Calculated properties

reaction LaS(g) + e⁻ → La⁺(g) + S⁻(g) + e⁻ | B2GP-PLYP-D3(BJ)//ωB97X-D3(BJ) (remark: not checked against measurements; an atom's spin-orbit lowering may be too small) | thermodynamic energy threshold E<sub>thr</sub> at 0 K: 9.48 eV